Simulation summary

Q: What does DFT-r2SCAN give for the carbon-vacancy pair (CO–VO) in beta-gallium sesquioxide (C2/m) (in the lowest form on its migration path) (remark: a rival form or path lies close; not checked against measurements)?
A: The lowest principal value of the elastic dipole (positive if it expands the crystal) (charge 0) is 9.8 eV, the middle principal value of the elastic dipole (positive if it expands the crystal) (charge 0) is 9.8 eV and the highest principal value of the elastic dipole (positive if it expands the crystal) (charge 0) is 13.2 eV.